1. orthorhombic InGaAlP3 (Imm2), (010) slab, 9.9 Å film: HSE06@PBE ionization potential 5.76 eV
2. fluorite CdF2 (Fm-3m), (111) surface, 15.9 Å film: HSE06@PBE ionization potential 9.98 eV; vs expt.: CdF2 (Fm-3m): ionisation energy = 11.7 eV (photoemission threshold, UPS)